Formula	Symmetry	System	Functional	Remark	Result
rutile TiO2	P42/mnm	Rh on Ti's site, net spin 2 μB at charge +1 and 1 μB at charge 0, in a metastable form at charge +1 and 0	HISS	depends on the cell's size; the host also self-traps holes; such barriers missed their lab check, and real ones can be far lower	classical hole capture barrier at charge 0 from the configuration coordinate diagram 0.01 eV; Marcus-theory energy barrier to hole capture, initial charge 0 0.01 eV
monoclinic HfO2	P21/c	In on Hf's site next to interstitial H, net spin 0 μB at charge 0 and 1 μB at charge -1	HISS	one charge is never the lowest (negative U); from an extrapolated curve; such barriers missed their lab check, and real ones can be far lower	classical activation energy for electron capture at charge 0, from the CC diagram 0.17 eV; activation barrier for capture of an electron at charge 0, Marcus model 0.18 eV
4H-SiC	P63mc	Mg on Si's site next to Si on C's site, on the quasi-cubic site of C and the quasi-cubic site of Si, net spin 1 μB at charge +3 and 2 μB at charge +2	DFT (r2SCAN)	it has rearranged away from the named sites; one charge is never the lowest (negative U); one vibration describes it poorly; from an extrapolated curve; such barriers missed their lab check, and real ones can be far lower	classical hole capture barrier at charge +2 from the configuration coordinate diagram 0.23 eV
bixbyite In2O3	Ia-3	Tc on In's site, on the In site with 6 O neighbours at a mean 2.19 Å, net spin 1 μB at charge +3 and 2 μB at charge +2	DFT (r2SCAN)	the host also self-traps holes; such barriers missed their lab check, and real ones can be far lower	classical hole capture barrier at charge +2 from the configuration coordinate diagram 0.09 eV; Marcus-theory energy barrier to hole capture, initial charge +2 0.09 eV
zinc-blende GaAs	F-43m	Ta on Ga's site, net spin 1 μB at charge +1 and 2 μB at charge 0	DFT (r2SCAN)	from an extrapolated curve; such barriers missed their lab check, and real ones can be far lower	classical hole capture barrier at charge 0 from the configuration coordinate diagram 0.25 eV
zinc-blende indium monophosphide	-	As replacing In (As_In), μ_tot(q = +1) = 1 μB, μ_tot(q = 0) = 0 μB	DD-r2SCAN	from an extrapolated curve; such barriers missed their lab check, and real ones can be far lower	classical activation energy for electron capture at charge +1, from the CC diagram 0.18 eV
β-trisilicon tetranitride	P63/m, No. 176	Si on the N site neighboring Al replacing Si (Si_N–Al_Si), N site with Si coordination number 3 and average bond distance 1.74 Å, supercell moment 0 μB for charge 0, 1 μB for charge -1, metastable atomic arrangement for charge 0	DD-r2SCAN	a lower electronic state was found; one charge is never the lowest (negative U); the pair isn't bound at some charges; from an extrapolated curve; such barriers missed their lab check, and real ones can be far lower	classical hole capture barrier at charge -1 from the configuration coordinate diagram 2.20 eV
hafnium zirconate	Pc, No. 7	Au replacing Hf (Au_Hf), μ_tot(q = +1) = 0 μB, μ_tot(q = 0) = 1 μB	hybrid DFT (HSE06)	the host also self-traps holes; such barriers missed their lab check, and real ones can be far lower	classical hole capture barrier at charge 0 from the configuration coordinate diagram 0.00 eV; Marcus-theory energy barrier to hole capture, initial charge 0 0.01 eV
alpha-Al2O3	R-3c	interstitial Mo, net spin 2 μB at charge +4 and 3 μB at charge +3	DD-r2SCAN	the same atoms are lower as another defect; an unsure charge correction; from an extrapolated curve; such barriers missed their lab check, and real ones can be far lower	classical hole capture barrier at charge +3 from the configuration coordinate diagram 0.24 eV
A-type lanthanum sesquioxide	-	Ti replacing La (Ti_La), μ_tot(q = +1) = 0 μB, μ_tot(q = 0) = 1 μB	DD-r2SCAN	the carrier changes its orbital on the way; the host also self-traps holes; such barriers missed their lab check, and real ones can be far lower	classical hole capture barrier at charge 0 from the configuration coordinate diagram 1.70 eV; Marcus-theory energy barrier to hole capture, initial charge 0 1.41 eV
wurtzite GaN	P63mc	Mn on Ga's site next to a vacancy of N, net spin 4 μB at charge +1 and 5 μB at charge 0, in a metastable form at charge +1	DFT (r2SCAN)	such barriers missed their lab check, and real ones can be far lower	classical activation energy for electron capture at charge +1, from the CC diagram 0.37 eV; activation barrier for capture of an electron at charge +1, Marcus model 0.49 eV; Marcus-theory energy barrier to hole capture, initial charge 0 0.00 eV
monoclinic zirconium(IV) oxide	-	C interstitial (C_i), μ_tot(q = +1) = 1 μB, μ_tot(q = 0) = 0 μB	hybrid DFT (HSE06)	one charge is never the lowest (negative U); such barriers missed their lab check, and real ones can be far lower	classical activation energy for electron capture at charge +1, from the CC diagram 0.02 eV; activation barrier for capture of an electron at charge +1, Marcus model 0.02 eV
wurtzite ZnO	P63mc	As on Zn's site, net spin 1 μB at charge +2 and 0 μB at charge +1	DFT (r2SCAN)	one charge is never the lowest (negative U); one vibration describes it poorly; from an extrapolated curve; such barriers missed their lab check, and real ones can be far lower	classical activation energy for electron capture at charge +2, from the CC diagram 0.01 eV; activation barrier for capture of an electron at charge +2, Marcus model 0.00 eV; Marcus-theory energy barrier to hole capture, initial charge +1 0.14 eV
diamond cubic elemental silicon	Fd-3m, No. 227	Cl interstitial neighboring a substitutional C dopant (Cl_i–C_Si), μ_tot(q = +1) = 0 μB, μ_tot(q = 0) = 1 μB	hybrid DFT (HSE06)	from an extrapolated curve; such barriers missed their lab check, and real ones can be far lower	classical activation energy for electron capture at charge +1, from the CC diagram 0.02 eV; activation barrier for capture of an electron at charge +1, Marcus model 0.00 eV; classical hole capture barrier at charge 0 from the configuration coordinate diagram 1.50 eV; Marcus-theory energy barrier to hole capture, initial charge 0 0.88 eV